Simulation summary

MACE-MPA-0 (machine-learned potential) predicts that Mn₂FeNi (P4/mmm, no. 123) ((100) in-plane biaxial strain of -0.75%) has a strain energy of 0.403 meV per atom and a mean biaxial stress (tension positive) of -0.712 GPa.

PBEsol gives 2H-CuAlO₂ ((0001)-plane biaxial strain: +2%, cell clamped out of plane) a strain energy of 7.651 meV per atom.

PBE predicts that tetragonal PbTiO₃ (P4mm, no. 99) ([001] axis strained by +1.6%, remaining dimensions unchanged) has a strain energy of 0.211 meV per atom and a uniaxial stress (+ tensile, − compressive) of 0.713 GPa.

PET-MAD-S 1.6 (machine-learned potential) predicts that AlTaO4 (I-4m2) (-3% biaxial strain in the (001) plane, other dimensions held) has a strain energy of 37.59 meV per atom and a mean biaxial stress (tension positive) of -19.10 GPa.

LDA gives WCl₆ (Im3̄m, no. 229) ((001) in-plane biaxial strain of +0.5%) a strain energy of -0.324 meV per atom and a mean biaxial stress (tension positive) of 0.165 GPa.

PBE+D3(BJ) gives PbSb2O6-type SrSb₂O₆ (P3̄1m, no. 162) (-3% [0001] uniaxial strain) a strain energy of 3.217 meV per atom and a uniaxial stress (+ tensile, − compressive) of -2.220 GPa.

Stillinger-Weber (force field) predicts that Hg₂SeTe (R3m, no. 160) ((101̄0)-plane biaxial strain: +3%, cell clamped out of plane) has a strain energy of 17.41 meV per atom and a mean biaxial stress (tension positive) of 2.855 GPa.

PET-OMat-S (machine-learned potential) predicts that MoRuPt₄Si₆ (Pm, no. 6) (applied [010]–[001] shear of +1.12%) has a strain energy of 0.628 meV per atom and a τ of 1.216 GPa.

SevenNet-l3i5+D3(BJ) (machine-learned potential) predicts that InScN₂ (P4̄m2, no. 115) ((001) in-plane biaxial strain of +0.5%) has a strain energy of 0.275 meV per atom and a mean biaxial stress (tension positive) of 0.589 GPa.

PET-MAD-S 1.6 (machine-learned potential) predicts that K₂TlIn (F4̄3m, no. 216) (-0.8% [110] uniaxial strain) has a strain energy of 0.125 meV per atom and a uniaxial stress (+ tensile, − compressive) of -0.165 GPa.

PBE+D3(BJ) gives 4H-SnSe₂ ((0001) in-plane biaxial strain of -1.5%) a strain energy of 4.400 meV per atom and a mean biaxial stress (tension positive) of -1.873 GPa.

MEAM (force field) predicts that CoFe (P6̄m2, no. 187) (-1% [0001] uniaxial strain) has a strain energy of 1.075 meV per atom and a uniaxial stress (+ tensile, − compressive) of -3.012 GPa.